Ga₄La₂Ni₃Ru (space group #115) was studied in r2SCAN, where its mean Bader basin volume V_Bader of La equals 21.0 Å³, its mean Bader basin volume V_Bader of Ni equals 16.4 Å³, its mean Bader basin volume V_Bader of Ru equals 19.9 Å³ and its mean Bader basin volume V_Bader of Ga equals 16.4 Å³. Within r2SCAN+rVV10, LiNa₂Se₆Y₃ (space group #12) is found to have a mean Bader basin volume V_Bader of Na of 9.2 Å³, a mean Bader basin volume V_Bader of Li of 4.3 Å³, a mean Bader basin volume V_Bader of Y of 15.0 Å³ and a mean Bader basin volume V_Bader of Se of 37.6 Å³. Ba2MgIr (space group R3m) was studied in r2SCAN+rVV10, where its mean Bader basin volume V_Bader of Ba equals 46.2 Å³, its mean Bader basin volume V_Bader of Mg equals 11.9 Å³ and its mean Bader basin volume V_Bader of Ir equals 47.0 Å³. Within r2SCAN, Ba2Cu3O6 (space group P2/m) is found to have a mean Bader basin volume V_Bader of Ba of 24.5 Å³, a mean Bader basin volume V_Bader of Cu of 12.2 Å³ and a mean Bader basin volume V_Bader of O of 14.6 Å³. Within r2SCAN, BiCsF₆Tl₂ (space group #14) is found to have a mean Bader basin volume V_Bader of Cs of 37.1 Å³, a mean Bader basin volume V_Bader of Tl of 31.7 Å³, a mean Bader basin volume V_Bader of Bi of 17.8 Å³ and a mean Bader basin volume V_Bader of F of 17.7 Å³. Within r2SCAN+rVV10, KAgSeCl6 (space group P312) is found to have a mean Bader basin volume V_Bader of K of 21.8 Å³, a mean Bader basin volume V_Bader of Ag of 19.6 Å³, a mean Bader basin volume V_Bader of Se of 13.6 Å³ and a mean Bader basin volume V_Bader of Cl of 32.0 Å³. Ca₃Cu₂In₃ (space group #12) was studied in r2SCAN, where its mean Bader basin volume V_Bader of Ca equals 15.5 Å³, its mean Bader basin volume V_Bader of Cu equals 21.1 Å³ and its mean Bader basin volume V_Bader of In equals 35.8 Å³. Mo₆Nb₂W (space group #12) was studied in r2SCAN, where its mean Bader basin volume V_Bader of Nb equals 14.3 Å³, its mean Bader basin volume V_Bader of W equals 17.9 Å³ and its mean Bader basin volume V_Bader of Mo equals 16.4 Å³. Rb₂Te₂Yb (space group #72) was studied in r2SCAN+rVV10, where its mean Bader basin volume V_Bader of Rb equals 33.3 Å³, its mean Bader basin volume V_Bader of Yb equals 20.7 Å³ and its mean Bader basin volume V_Bader of Te equals 66.3 Å³. Na₂Se₃Sn (space group #14) was studied in r2SCAN+rVV10, where its mean Bader basin volume V_Bader of Na equals 10.4 Å³, its mean Bader basin volume V_Bader of Sn equals 20.2 Å³ and its mean Bader basin volume V_Bader of Se equals 41.0 Å³. Rb2NaYCl6 (space group P21/c) was studied in r2SCAN+rVV10, where its mean Bader basin volume V_Bader of Rb equals 28.6 Å³, its mean Bader basin volume V_Bader of Na equals 8.8 Å³, its mean Bader basin volume V_Bader of Y equals 13.7 Å³ and its mean Bader basin volume V_Bader of Cl equals 34.8 Å³. IrLa₂Pd (space group #11) was studied in r2SCAN, where its mean Bader basin volume V_Bader of La equals 22.2 Å³, its mean Bader basin volume V_Bader of Ir equals 28.7 Å³ and its mean Bader basin volume V_Bader of Pd equals 25.9 Å³. Within r2SCAN+rVV10, C₆H₃N₃O₂S (space group #14) is found to have a mean Bader basin volume V_Bader of C of 9.5 Å³, a mean Bader basin volume V_Bader of H of 5.6 Å³, a mean Bader basin volume V_Bader of O of 15.8 Å³, a mean Bader basin volume V_Bader of N of 12.6 Å³ and a mean Bader basin volume V_Bader of S of 18.3 Å³. Within r2SCAN, Hf2Co3Si5 (space group Cmc21) is found to have a mean Bader basin volume V_Bader of Hf of 12.5 Å³, a mean Bader basin volume V_Bader of Co of 13.5 Å³ and a mean Bader basin volume V_Bader of Si of 13.5 Å³. Ag₃Ba₂Ga₅ (space group #115) was studied in r2SCAN, where its mean Bader basin volume V_Bader of Ba equals 26.6 Å³, its mean Bader basin volume V_Bader of Ag equals 23.6 Å³ and its mean Bader basin volume V_Bader of Ga equals 21.7 Å³. ScAg4Sn (space group P6/mmm) was studied in r2SCAN, where its mean Bader basin volume V_Bader of Sc equals 11.9 Å³, its mean Bader basin volume V_Bader of Ag equals 20.0 Å³ and its mean Bader basin volume V_Bader of Sn equals 24.2 Å³.